When tetragonal BaSrCu₂S₂F₂ (space group P4mm) is calculated with SevenNet-0 (machine-learned potential), the mean atomic volume is 18.3 Å³ per atom.
When monoclinic YMnFeSi₂ (space group C2) is calculated with PET-OMat-S (machine-learned potential), the E_form is -0.66 eV/atom.
We ran WC on InAlS3 (space group R3c) (+1% biaxial strain in the (0001) plane) and found that its mean atomic volume is 19.5 Å³ per atom.
When clinopyroxene CaFeSi₂O₆ (spins alternating (001) planes) is calculated with DFT (r2SCAN), the largest on-site spin moment is 3.654 μB.
We ran BEEF-vdW on cubic PbIn₂O₄ (space group Fd-3m) and found that its E_form is -1.48 eV/atom.
We ran DFT (PBEsol) on rhombohedral Tl₃AsS₃ (space group R3m) (-0.8% biaxial strain in the (0001) plane) and found that its strain energy is 0.396 meV per atom and its mean in-plane normal stress in the tension-positive convention is -0.286 GPa.
When orthorhombic Zn₂PtO₄ (space group Cmmm) is calculated with MACE-MPA-0 (machine-learned potential), the min. optical phonon freq. at Γ (imag. as negative) is 43.58 cm-1.
We ran DFT-LDA on orthorhombic Ca₂LaPt₂PdGe₃ (space group Amm2) and found that its DOS within ~0.2 eV of EF is 0.519 states/eV per atom.
We ran B3LYP on orthorhombic CsLaCdTe₃ (space group Cmcm) (-0.75% uniaxial strain along [100]) and found that its calculated Eg^dir is 2.846 eV.
We ran r²SCAN+D3(BJ) on ZrS3 (space group P21/m) (-1.5% uniaxial strain along [001]) and found that its strain energy is 0.811 meV per atom and its applied uniaxial stress (σ > 0 for tension) is -0.773 GPa.
We ran DFT (r2SCAN) on orthorhombic MnPd₃Ag₄ (space group Immm) (no spin) and found that its DOS within ~0.4 eV of EF is 1.080 states/eV per atom and its energy referenced to the solution from a ferromagnetic initial guess is 3411 meV per Mn atom.
We ran DD-RSH-CAM on GaAlPAs (space group Pmm2) (+0.75% biaxial strain in the (100) plane) and found that its calculated Eg^dir is 2.110 eV.